Q: What does scalar-relativistic r²SCAN give for a free pair of neutral yttrium and rhodium atoms (collision treated classically, repulsive wall only, lowest state found, as a function of relative translational energy) (remark: not checked against measurements)?
A: The diffusion cross-section Q⁽¹⁾ at E = 100 eV is 4.45 Å², the diffusion cross-section Q⁽¹⁾ at E = 300 eV is 2.99 Å², the diffusion cross-section Q⁽¹⁾ at E = 1000 eV is 1.74 Å² and the diffusion cross-section Q⁽¹⁾ at E = 3000 eV is 0.915 Å².

Task: estimate the DFT (r2SCAN) result for a Si dangling bond (backed by three Si, a model of the Pb1 centre) near the interface of SiO2 on Si(001) (0.6 Å into the Si from interface 2, total charge 0, reaction: Si-H + H′2 → Si-H′ + HH′) (remark: one path at one site in one model; the same calculation in HSE06 missed its lab check).
Answer: ΔE‡ (forward) 2.51 eV, reverse activation energy 2.70 eV and ΔE_rxn -0.19 eV

Q: What does harmonic transition-state theory on rev-vdW-DF2 give for the reaction CH3CHCH* → CH2CHCH* + H* on Si-terminated C54-TiSi2(111) (remark: this method missed its lab check on barriers)?
A: The lg(k_fwd/s⁻¹) at 200 °C is 0.6, the lg(k_fwd/s⁻¹) at 300 °C is 2.7, the lg(k_fwd/s⁻¹) at 400 °C is 4.2 and the log10 of the site-normalized backward rate constant in s⁻¹ at unit coverages, 300 °C is 3.6.

Task: estimate the r²SCAN+rVV10 result for BF3 adsorbate on non-crystalline Al2O3 with an areal density of 7.2 OH groups per nm² (non-dissociative adsorption, θ = 0.90 nm⁻²) (remark: one small patch, and a learned potential made the glass; the surface is metastable, as it has a lower form; a bond of the surface opens).
Answer: E_def,surf 0.40 eV, adsorbate preparation energy 1.57 eV, adsorbate-surface interaction energy relative to the deformed fragments -3.78 eV, nonlocal vdW term of the adsorption energy -0.25 eV, ΔZPE of adsorption 0.03 eV and top harmonic vibrational wavenumber of the adsorbate 1214 1/cm

Task: estimate the harmonic transition-state theory on RPBE//rev-vdW-DF2 result for the reaction Ti(N(CH3)2)4* → Ti(CH3NCH2)(N(CH3)2)3* + H* on Si-terminated TiSi(210) (axes b < c < a) (remark: the reactant is unbound in this method, so this means little).
Answer: lg(k_fwd/s⁻¹) at 200 °C 5.2, lg(k_fwd/s⁻¹) at 300 °C 6.3 and lg(k_fwd/s⁻¹) at 400 °C 7.0

Task: estimate the optB88-vdW//r²SCAN+rVV10 result for the reaction [C6H14Si]H* + RuO4 → [C6H14Si]ORuO2(OH)* at a full inhibitor layer of butyl(dimethylamino)dimethylsilane (bound by SiMe2(nBu)(NMe2) + H* → SiC6H15* + C2H7N; 0.7 per nm²) on methylated amorphous SiO2 (a model of SiOCH), with 2.8 Si-CH3 and 1.4 OH per nm² (1.45 nm² cell) (remark: not checked against measurements; one patch of a glass that a learned potential made; the slab may have a lower form).
Answer: TS energy relative to separated reactants 0.53 eV, Ea from the adsorbed state 1.09 eV and reaction energy from the separated reactants to the adsorbed products -1.13 eV

Task: estimate the B2GP-PLYP-D3(BJ)//ωB97X-D3(BJ) result for gaseous RuH(CO)3 (name: tricarbonylhydridoruthenium) (remark: not checked against measurements).
Answer: ionisation energy (vertical) 9.12 eV, adiabatic ionization energy (AIE) 7.29 eV, vertical electron affinity 2.26 eV, electron affinity E(optimized neutral) − E(optimized anion) 2.67 eV and first VDE of the corresponding monoanion 3.47 eV

Q: What does rev-vdW-DF2//r²SCAN+rVV10 give for the reaction MoO2Cl2 → MoO2Cl* + Cl* at a full inhibitor layer of 3-hexyne (bound by hexyne → C6H9* + ½ H2; 3.3 per nm²) on clean Mo(110) (1.54 nm² supercell) (remark: not checked against measurements)?
A: The reaction energy from the separated reactants to the adsorbed products is -2.26 eV.